First-principles data

[PBEsol] Zn/Hf co-substituted wurtzite AlN with cation-site fractions of 16.7% Zn and 16.7% Hf, unstressed single-domain crystal, disorder represented by a single Al₃₂Zn₈Hf₈N₄₈ quasirandom cell (remark: not checked against measurements): piezoelectric constant e33 = 2.22 C/m², piezoelectric constant e31 = -0.68 C/m², piezoelectric constant e15 = -0.32 C/m², effective e31 of a clamped film = -1.79 C/m²
[r2SCAN+rVV10] P42/nmc tetragonal Hf₀.₅Zr₀.₅O₂, In on 12.5% of cation sites, compensating O vacancies on 3.12% of O sites, relaxed lattice parameters and positions (zero stress), one Hf₁₄Zr₁₄In₄O₆₂ SQS, no configurational averaging: mass density = 8.135 g cm⁻³
[HSE06 on r2SCAN+rVV10 geometries] zinc blende ZnO doped with 4.17% Be on the cation sites, relaxed lattice parameters and positions (zero stress), one Zn₄₆Be₂O₄₈ SQS, no configurational averaging (remark: not checked against measurements): energy relative to the wurtzite-type (B4) structure = 21.1 meV per formula unit
[LAK ΔSCF on r2SCAN geometries] InGaZnO₄ (amorphous), Zn atom (neighbours O at 1.90, 1.96 and 1.98 Å; nearest metal Zn at 3.14 Å; 2.8 Å from the defect) at interstitial H (charge +1; as a hydroxyl; nearest metals Zn at 2.3 Å, Ga at 2.4 Å, Zn at 2.8 Å, In at 3.0 Å and Ga at 3.1 Å) (remark: not checked against measurements; a learned potential made the glass; the structure isn't a minimum in HSE06; includes a lasting rearrangement of the glass; without the cell's charged background, about 0.2 eV higher per unit of positive charge): Zn 2p binding energy relative to the average for zinc in the defect-free film = 0.63 eV
[r2SCAN+rVV10] single Mg atom on freestanding 1T-ZrS₂ monolayer with two S vacancies at nearest sites on opposite faces, relaxed adsorption geometry: net Bader charge of Mg = 0.86 e, d_min(Mg–S) = 2.49 Å, d_min(Mg–Zr) = 3.07 Å
[r2SCAN+rVV10] dysprosium-doped HfO₂ in the polar Pca2_1 phase, Dy on 6.25% of cation sites with compensating V_O on 1.56% of O sites, 0 GPa, Hf₃₀Dy₂O₆₃ quasirandom supercell, single configuration, single domain, 1-axis on the long axis, 3-axis on the polarization vector as defined from cubic fluorite (remark: not checked against measurements): elastic stiffness C11 = 388 GPa, elastic stiffness C22 = 396 GPa, elastic stiffness C33 = 390 GPa, elastic stiffness C23 = 130 GPa, elastic stiffness C13 = 119 GPa, elastic stiffness C12 = 153 GPa
[r2SCAN on r2SCAN+rVV10 geometries] amorphous SiO2 of low density, one Cl2 molecule, at one cell's lowest site, centred 3.52 Å from the nearest atom of the undisturbed glass, closest contact Cl to O 2.91 Å (remark: not checked against measurements; the glass is a bond-switching model): insertion energy (from the gas phase, negative when bound) = -0.22 eV
[HSE06 on r2SCAN geometries] amorphous In-Zn oxide (In:Zn = 5:1), O atom (bonded to 3 In and 1 Zn; 2.81 Å from the defect) (the lower in coupling of 2 such) at an O vacancy holding one H (charge +1; as H on metal; the missing O was bonded to 4 In; nearest metals In at 2.2 Å, In at 2.3 Å, In at 2.5 Å, In at 2.7 Å and Zn at 2.9 Å) (remark: such values missed their lab check; a learned potential made the glass; the sign means little, as η is near 1): ¹⁷O quadrupolar coupling constant C_Q = 2.53 MHz
[PW6B95-D3(BJ)//ωB97X-D3(BJ)] intermediate in the gas-phase formation of MoHF₅ and Al(CH₃)₂F from MoF₆ and AlH(CH₃)₂ via ligand exchange, S = 0, new bonds formed and old bonds not yet broken (remark: not checked against measurements): H_rel (298 K, separated reactants as zero) = -128.3 kJ mol⁻¹
[PBEsol] L12-ordered CuAu₃ (remark: not checked against measurements): areal ballistic conductance for transport normal to the (001) plane = 0.674 ×10¹⁵ S/m², areal ballistic conductance for transport normal to the (110) plane = 0.701 ×10¹⁵ S/m², areal ballistic conductance for transport normal to the (111) plane = 0.683 ×10¹⁵ S/m², ⟨G/A⟩ in the ballistic limit, averaged over all plane normals = 0.687 ×10¹⁵ S/m²
[ωB97M-V//ωB97X-D3(BJ)] the gas-phase dissociative ionization e⁻ + MoCl(NMe2) → Mo(NMe2) + Cl⁺ + 2 e⁻ (remark: not checked against measurements): reaction threshold energy from thermochemistry at 0 K = 17.58 eV
[scalar-relativistic r2SCAN] isolated Ge⁰–Rb⁰ atom pair, for the lowest-energy unrestricted determinant found: expectation value of the total spin-squared operator S² at r = 2.2 Å = 3.75, expectation value of the total spin-squared operator S² at r = 2.4 Å = 3.75, expectation value of the total spin-squared operator S² at r = 2.6 Å = 3.75
[PBE0-D3(BJ)//ωB97X-D3(BJ)] gas-phase electron-impact dissociative ionization FCO + e⁻ → F⁺ + CO + 2e⁻ (remark: not checked against measurements): reaction threshold energy from thermochemistry at 0 K = 19.23 eV
[HSE06] Ag_Sn defect in a free-standing SnO monolayer (remark: such sites, shapes and spins missed their lab check): total spin magnetization for charge state 0 = 1 Bohr magnetons, nearest-neighbour Ag–O distance in charge state 0 = 2.37 Å, Bader (QTAIM) charge of the Ag atom, q = 0 = 0.59 e, total spin magnetization for charge state -1 = 0.0 Bohr magnetons, nearest-neighbour Ag–O distance in charge state -1 = 2.36 Å, Bader (QTAIM) charge of the Ag atom, q = -1 = 0.63 e
[transition-state theory on optB88-vdW//r2SCAN+rVV10 (no better than guessing on published processes)] pair of bare W(110) and, as its reference, amorphous SiO₂ with 4.1 OH/nm², initial uptake of TaCl5 after the inhibitor (dimethylamino)trimethylsilane (100 Pa; a full layer wherever it stays), precursor pressure of 10 Pa (remark: r2SCAN+rVV10 missed its lab check on sticking probabilities; first steps on ideal surfaces, not a film's selectivity; one patch of a glass that a learned potential made; the slab has a lower form; this approach missed its lab check on selectivity; uptake on W(110) is rough): log10 of the uptake selectivity for W(110) over SiO₂ (ratio of rates) at 250 °C = 10.8
[ωB97M-V//ωB97X-D3(BJ) (ωB97X-V for some structures)] gas-phase conversion of MoCl₄ to Mo(SiHCl₂)Cl₃ via silylation by SiH₂Cl₂ with release of HCl (remark: not checked against measurements): enthalpy barrier at 298 K with respect to the free reactants on the triplet potential energy surface = 147.6 kJ mol⁻¹